formula & case & theory & remark & result \\
\hline
WC-type tantalum mononitride & H-on-N substitution & r2SCAN & a doubtful electronic state; not checked against measurements & algebraically smallest eigenvalue of Pij, the elastic dipole tensor (positive if the crystal expands) -2.0 eV; P2, elastic dipole tensor eigenvalue with P1 ≤ P2 ≤ P3 (positive for expansion) 1.2 eV; maximum eigenvalue of the elastic dipole tensor Pij (positive = expansive) 9.6 eV \\
a-InGaZnO4 (low density, 5.24 g/cc) & H atom (of a hydroxyl; nearest O at 0.967 and 2.83 Å; its O has Zn at 2.15 Å (which has 5 O), In at 2.21 Å (6 O), In at 2.31 Å (5 O)) at interstitial H (charge -1; as a hydroxyl; nearest metals Zn at 2.6 Å, In at 2.7 Å, In at 2.7 Å, Ga at 3.0 Å and Ga at 3.3 Å) & LAK on r²SCAN geometries & such values missed their lab check, which had only other elements; a learned potential made the glass; metals trap two of the electrons, and in HSE06 such forms are almost never as stable as charge +1; includes a lasting rearrangement of the glass & nuclear quadrupole coupling constant C_Q of ²H 0.304 MHz; asymmetry parameter of the nuclear quadrupole interaction 0.02 \\